Within HSE, substitutional Cu on the Ga site in β-Ga₂O₃ (C2/m) (neutral defect on the octahedrally coordinated Ga site, 2 unpaired spins) is found to have a distance from Cu to O (the nearest O) of 1.95 Å, a stretching force constant between Cu and O (the nearest O) of 5.9 eV/Å², a distance from Cu to O (the 2nd to 3rd nearest O) of 1.97 Å, a stretching force constant between Cu and O (the 2nd to 3rd nearest O) of 5.1 eV/Å², a distance from Cu to O (the 4th nearest O) of 1.99 Å and a stretching force constant between Cu and O (the 4th nearest O) of 4.2 eV/Å².
Within GGA-PBEsol, substitutional Cu on the In site in bixbyite In₂O₃ (S₆ site of the In sublattice, net charge +2) is found to have a distance from Cu to O (the 6 nearest O) of 1.97 Å.